Simulation summary

We ran DFT-LDA on Hf6HgBi2 (space group P-62m) and found that its density of states within about 0.2 eV of the Fermi level is 0.559 states/eV per atom.